{"compound": "single adatom of Ti at a step of type A (square microfacet) on Al(111)", "method": "transition-state theory on PBEsol with r2SCAN+rVV10's prefactor", "remark": "the same calculation in r2SCAN+rVV10 missed its lab check on barriers; the adatom is metastable, as it's lower once it enters or rearranges the surface; only a scale, as the barrier is under 3 kT", "rate per path of hopping on the terrace (250 °C) [s⁻¹]": 2.8e+11, "rate per path of hopping on the terrace (400 °C) [s⁻¹]": 4.8e+11}
{"compound": "single adatom of Nb at a step of type A (square microfacet) on Ru(0001)", "method": "transition-state theory on r2SCAN+rVV10 with PBEsol's prefactor", "remark": "this method missed its lab check on barriers; the slab's magnetism may be an artefact", "rate per path of hopping on the terrace (25 °C) [s⁻¹]": 22000, "rate per path of hopping on the terrace (100 °C) [s⁻¹]": 930000, "rate per path of hopping on the terrace (250 °C) [s⁻¹]": 6.7e+07, "rate per path of hopping on the terrace (400 °C) [s⁻¹]": 7.1e+08}
{"compound": "single adatom of Mo at a step of type A (square microfacet) on Os(0001)", "method": "transition-state theory on r2SCAN+rVV10", "remark": "this method missed its lab check on barriers", "rate per path of hopping on the terrace (25 °C) [s⁻¹]": 11, "rate per path of hopping on the terrace (100 °C) [s⁻¹]": 2200, "rate per path of hopping on the terrace (250 °C) [s⁻¹]": 940000, "rate per path of hopping on the terrace (400 °C) [s⁻¹]": 2.7e+07}
{"compound": "a single Ti adatom at a B step (with a triangular microfacet) of Cu(111)", "method": "transition-state theory on r2SCAN+rVV10", "remark": "this method missed its lab check on barriers; only a scale, as the barrier is under 3 kT", "rate per path of hopping on the terrace (25 °C) [s⁻¹]": 8.4e+11, "rate per path of hopping on the terrace (100 °C) [s⁻¹]": 9.8e+11, "rate per path of hopping on the terrace (250 °C) [s⁻¹]": 1.2e+12, "rate per path of hopping on the terrace (400 °C) [s⁻¹]": 1.3e+12}